Calculated properties

Pd3 Pt1 Si4 Y2 (P-4m2) was studied in r2SCAN meta-GGA, where its ω<sub>p</sub> equals 4.90 eV, its root mean square (RMS) electron velocity on the Fermi surface equals 6.01 ×10⁵ m/s, its product of electrical resistivity ρ and carrier mean free path λ equals 13.0 ×10⁻¹⁶ Ω m², its plasma frequency along the direction where it is lowest equals 3.91 eV, its largest principal plasma frequency equals 5.33 eV and its resistivity scaling figure of merit ρλ for the best axis equals 11.0 ×10⁻¹⁶ Ω m².

Al1 Sc2 Si1 (Amm2) was studied in r2SCAN meta-GGA, where its volume-normalized absorption cross section of a small nanosphere in water (400–700 nm) equals 16 μm²/μm³ and its volume-normalized absorption cross section of a small nanosphere in water (700–1350 nm) equals 7.4 μm²/μm³.

Within r2SCAN meta-GGA, Y4AlSi3 (Pmm2) is found to have an average Bader charge of Y of 1.51 e, an average Bader charge of Al of -0.54 e and an average Bader charge of Si of -1.83 e.

Within r2SCAN meta-GGA, Ac1 Ag1 Mg1 P2 (P3m1) is found to have a B<sub>0</sub> of 72 GPa.

Ir1 Mg4 Ru1 Sn2 (P-6m2) was studied in r2SCAN meta-GGA, where its B<sub>0</sub> equals 97 GPa.

Within r2SCAN+rVV10, Fe1 N2 Se2 (C2/m) is found to have an unscreened plasma energy of the conduction electrons of 1.86 eV, a smallest principal value of unscreened ħω_p of 0.03 eV, an energy of the lowest plasmon mode of 16.68 eV, a solar absorptance α<sub>s</sub> (opaque) of 65 %, a daylight transmittance of a 10 nm film of 55 % and a spectral extent of optical hyperbolicity of 0.27 eV.

Br3 N1 W1 (P-1) was studied in HSE06 hybrid DFT, where its calculated bandgap energy equals 2.18 eV.

Ni1 O6 Pa1 Ra2 (Fm-3m) was studied in HSE06 hybrid DFT, where its calculated bandgap E<sub>g</sub> for a single spin orientation equals 5.02 eV.

Within r2SCAN+U, F10 Na1 Ti3 (Fdd2) is found to have an electric field gradient V<sub>zz</sub> at Na of -2.30 ×10²¹ V/m², an electric field gradient asymmetry η at the sodium nucleus of 0.12, a magnitude of e²qQ/h at the Na site of 5.77 MHz and a max. NQR freq. (Na) of 2.89 MHz.

Within r2SCAN meta-GGA, Au2 In1 Y3 (P4/mmm) is found to have a DOS at the Fermi level (SOC included) of 0.60 per eV per atom.

Ca1 Nb4 O11 (P6<sub>3</sub>22) was studied in r2SCAN shifted to the HSE06 gap, where its photon energy hν at the 1 per micron onset of direct absorption equals 4.34 eV, its calculated onset–gap separation (E<sub>onset</sub> − E<sub>gap</sub>) equals 0.10 eV, its photon energy hν at the 10 per micron onset of direct absorption equals 4.65 eV, its 589 nm absorption coefficient due to k-conserving transitions equals 0.00 per μm and its ideal PCE at 0.5 μm absorber thickness (direct transitions only) equals 0.0 %.

Within r2SCAN+U, O4 P1 Ti1 (Pnma) is found to have an electron effective mass for density of states calculations of 4.5 m₀, an effective density of states in the conduction band at 300 K of 2.4e+20 per cm³, an energy of the next same-spin conduction band above the lowest conduction band of 0.00 eV, an energy offset to the CBM of the other spin channel of 0.66 eV, a hole effective mass of 7.9 m₀ and a DOS effective mass m*<sub>DOS</sub> (holes) of 15 m₀.

Within r2SCAN meta-GGA, Au1 Ba1 Ga1 Mg2 (I4mm) is found to have an unscreened plasma energy of the conduction electrons of 4.04 eV, a smallest principal value of unscreened ħω_p of 3.57 eV, an energy of the lowest plasmon mode of 8.65 eV, a plasmonic quality factor −ε<sub>1</sub>/ε<sub>2</sub> at 633 nm of 0.55, a solar absorptance α<sub>s</sub> (opaque) of 37 % and a daylight transmittance of a 10 nm film of 27 %.

Within r2SCAN with spin–orbit coupling, GeVO4 (I-4) is found to have a spin part of the magnetisation of 0.11 T.

wurtzite-stannite Cu2CdGeS4 (Pmn21) was studied in r2SCAN shifted to the HSE06 gap, where its refractive index extrapolated to infinite wavelength equals 2.64, its optical permittivity ε<sub>opt</sub> equals 6.95, its real part of the complex refractive index at 589 nm equals 2.90, its long-wavelength birefringence equals 0.096, its 589 nm birefringence equals 0.209 and its photon energy hν at the 1 per micron onset of direct absorption equals 1.77 eV.

Within r2SCAN+rVV10, Cr3 In1 Te8 V1 (R3m) is found to have a net spin moment of 0.77 μB per atom.

Hf3 Mg1 Pd4 (P4/mmm) was studied in r2SCAN meta-GGA, where its shear modulus equals 33.6 GPa, its E-modulus equals 93.5 GPa, its ν equals 0.39, its density equals 11.5 g/cm3, its inverse volume compressibility equals 141 GPa and its universal elastic anisotropy (A<sub>U</sub>) equals 0.91.

HfF<sub>4</sub>·3H<sub>2</sub>O (P2<sub>1</sub>/c) was studied in r2SCAN+rVV10, where its Bader volume averaged over Hf sites equals 9.2 Å3, its Bader volume averaged over O sites equals 17.0 Å3, its Bader volume averaged over H sites equals 1.6 Å3 and its Bader volume averaged over F sites equals 14.0 Å3.

Within r2SCAN meta-GGA, In1 La2 (Pnma) is found to have a ΔH<sub>f</sub> of -0.49 eV/atom.

Cu3 La2 Pd4 (Cmce) was studied in r2SCAN meta-GGA, where its number of electrons in occupied 3d states per Cu atom equals 9.7 and its centre of gravity of the occupied Cu 3d states with respect to the Fermi energy equals -2.71 eV.

Within r2SCAN+U shifted to the HSE06 gap, BaCo(SO4)2 (P-1) is found to have a refractive index at 589 nm in a direction 25° from the a axis of 1.64, a refractive index for 589 nm light polarised at an angle of 43° to the b-axis of 1.65 and a n (λ = 589 nm, E at 22° to c) of 1.67.

Mn4Co3 (R-3) was studied in r2SCAN meta-GGA, where its cell volume per atom equals 11.9 Å3/atom.

Within r2SCAN+rVV10, Au2 Cl8 Eu1 (I422) is found to have a resistivity–mean free path product along the worst axis of 147 ×10⁻¹⁶ Ω m².

Within r2SCAN meta-GGA, Co3Pt (Pmmn) is found to have a ΔH<sub>f</sub> of -0.10 eV/atom.

Ca1 Mg14 Zr1 (P-6m2) was studied in r2SCAN meta-GGA, where its R(450 nm) equals 78 %, its R(550 nm) equals 78 %, its R(633 nm) equals 78 % and its R(650 nm) equals 77 %.

Within r2SCAN meta-GGA, As1 Sc6 Se3 Si2 (C2/m) is found to have a second-order elastic constant C<sub>46</sub> of -8.2 GPa.

As1 O5 P1 (P2<sub>1</sub>2<sub>1</sub>2<sub>1</sub>) was studied in r2SCAN meta-GGA, where its second-order elastic constant C<sub>44</sub> equals 98.5 GPa, its second-order elastic constant C<sub>55</sub> equals 102 GPa and its second-order elastic constant C<sub>66</sub> equals 104 GPa.

Within r2SCAN meta-GGA, Ba2 F1 O3 Y1 (P4/nmm) is found to have a Pugh ratio (K/G) of 2.27, a longitudinal sound velocity of 4.91 km s⁻¹, a shear-wave speed c<sub>s</sub> of 2.58 km s⁻¹, a mean acoustic wave velocity of 2.89 km s⁻¹, a Debye temperature of 325 K and a lower limit of lattice thermal conductivity of 0.80 W m⁻¹ K⁻¹.

Within r2SCAN meta-GGA, Al4 Ca1 Mg8 (I4/mmm) is found to have a magnitude of e²qQ/h at the Al site of 2.24 MHz and a max. NQR freq. (Al) of 0.614 MHz.

MgPt6Sb (P4/mmm) was studied in r2SCAN meta-GGA, where its Bader volume averaged over Mg sites equals 5.0 Å3, its Bader volume averaged over Pt sites equals 17.8 Å3 and its Bader volume averaged over Sb sites equals 14.5 Å3.

Within r2SCAN meta-GGA, C2 Ge2 La5 (Pbam) is found to have a solar absorptance α<sub>s</sub> (opaque) of 50 %, a daylight transmittance of a 10 nm film of 25 %, a spectral extent of optical hyperbolicity of 0.00 eV and an average imaginary part of the interband relative permittivity (800–2500 nm) of 23.

K1 S8 Ti5 (C2/m) was studied in r2SCAN meta-GGA, where its ω<sub>p</sub> equals 1.13 eV, its root mean square (RMS) electron velocity on the Fermi surface equals 1.71 ×10⁵ m/s, its product of electrical resistivity ρ and carrier mean free path λ equals 71.0 ×10⁻¹⁶ Ω m², its plasma frequency along the direction where it is lowest equals 0.81 eV, its largest principal plasma frequency equals 1.50 eV and its resistivity scaling figure of merit ρλ for the best axis equals 41.7 ×10⁻¹⁶ Ω m².